Computed values

PBE run on rutile chromium(IV) oxide (space group P4_2/mnm) finished: lattice constant a = 4.448 Å, lattice constant c = 2.925 Å, density = 4.822 g/cm³, mean distance to the nearest neighbour = 1.909 Å, shortest distance between two atoms = 1.909 Å [measured: a = 4.41, c = 2.91 Å (tetragonal), density 4.8 g/cm³ (powder)]
PET-OMAD-S (machine-learned potential) run on Mg2ZnO3 (001) surface (space group C2/m), 11.3-Å-thick slab finished: surface energy = 1.41 J/m²
optB88-vdW run on ordered Sn0.5Ge1.5SiN4 (space group Pm), neutral nitrogen vacancy (site 2 of 8), 28-atom cell, chemical potentials of the pure elements (remark: doubtful: it includes the strain energy of another functional's geometry) finished: formation energy = 1.77 eV
PBEsol run on wurtzite indium mononitride, with -1.5% equibiaxial strain applied parallel to (0001) finished: lattice constant a = 3.478 Å, lattice constant c = 5.793 Å [measured: unstrained InN (wurtzite, P63mc): a = 3.545, c = 5.703 Å (298 K)]